Simulation summary

With hybrid DFT (HSE06), we obtain for Nᵢ in beta-Si₃N₄ (charge -2, spin 1/2, about C1 symmetry, nucleus: Si with 4 N at 1.70 to 1.76 Å, 2.89 Å from the atom with the most spin) (remark: this charge is never the stable one) a local spin population from Voronoi analysis of -0.001 electrons, a s-orbital spin population in the atom's PAW sphere of -0.001 electrons, a p-projected spin magnetization within the atom's PAW sphere of -0.002 electrons and an atomic d spin population ρd (PAW sphere) of 0.002 electrons. With DFT (r2SCAN), we obtain for In segregated at the Σ5 (310)[001] symmetric tilt grain boundary in bcc Mo (lowest-energy site, one solute atom per 0.78 nm²) a minimum In-Mo distance from the solute of 2.72 angstrom, a Bader charge of solute In of -0.07 e and a Voronoi cell volume of the In solute of 18.5 Å³. Calculations on the gas-phase insertion pathway from SiH₂Cl₂ + SiH₂ to SiH₃SiHCl₂ with r2SCAN-D4//ωB97X-D3(BJ) yield a molar reaction enthalpy ΔrH at T = 298 K of -249.8 kJ mol⁻¹. With RPBE//rev-vdW-DF2, we obtain for on Ir(111), the step SiH₃OC(CH₃)(CHC(CH₃)(O))(a) → acac(a) + SiH₃(a) (acac: acetylacetonate) (remark: a lower, chelated state may have been missed; the path may rise further; the barrier may be far too high, as the path may not begin at the reactant's lowest pose; it probably has a faster way to split; only an estimate, as no saddle converged; further bonds break past the saddle; the reactant is unbound in this method, so this means little; the top lies below the separated reactants or products) a barrier height from the adsorbed reactant to the transition state of -0.33 eV. Calculations on a surface Al atom (bonded to 3 N, and to O of the adsorbate; 0.1 Å above the adsorbate-free surface's top heavy atom) beside intact adsorbed acetylacetone (enol) on bare AlN (101̄0) substrate (1.08 nm⁻² coverage) with r2SCAN+rVV10 (remark: at best metastable, as a reacted form is lower) yield a shortest Al–N bond of 1.86 angstrom, a length of the longest aluminum–nitrogen bond of 1.98 angstrom and a substrate–adsorbate bond distance d(Al–O) of 1.76 angstrom. Calculations on interstitial fluorine in low-density amorphous InGaZnO₄ (4.75 g/cm³) (fluoride site in the -1 state, F bound to 2 Zn (2.00, 2.07 Å), EF at the CB edge, ref. ½F₂) with DD-PBE0 (remark: a learned potential made the glass; not checked against measurements; one site in one model) yield a charged-state formation energy (q = -1) of -4.00 eV. With r2SCAN+rVV10//rev-vdW-DF2, we obtain for CHCCHCHC on the γ-TiAl(110) surface terminated by Al (remark: the same calculation in rev-vdW-DF2 missed its lab check; the slab's lower magnetic state isn't used) a formation energy relative to CH₄(g) and H₂(g) of 5.87 eV. Calculations on Hg on Hf's site in monoclinic HfO2 (space group P21/c) (net spin 1 μB at charge -1 and 0 μB at charge -2) with hybrid DFT (HSE06) (remark: such values missed their lab check) yield a structural relaxation energy of the q = -1 state from the atomic positions of the q = -2 state of 0.80 eV, a Huang–Rhys factor S for relaxation in charge state -1 from the geometry of charge state -2 of 24, an effective vibrational quantum ħΩ at charge -1 along the generalized coordinate Q between charge states -1 and -2 of 25 meV, a structural relaxation energy of the q = -2 state from the atomic positions of the q = -1 state of 0.97 eV, a Huang–Rhys factor S for relaxation in charge state -2 from the geometry of charge state -1 of 31 and an effective vibrational quantum ħΩ at charge -2 along the generalized coordinate Q between charge states -1 and -2 of 25 meV.